DFT results

PBEsol predicts that SiGe3 (space group P3m1) has a density of 4.645 g/cm³, a mean distance to the nearest neighbour of 2.417 Å, a lattice constant a of 3.948 Å, a lattice constant c of 19.55 Å and a mean distance from the Si site to its 4 nearest neighbours of 2.412 Å.

MACE-MPA-0 (machine-learned potential) gives ZrNbN2 (space group P4/mmm) (+3.6% biaxial strain in the (001) plane, other dimensions held) (remark: without LO-TO splitting) a highest zone-center phonon of 378 cm-1.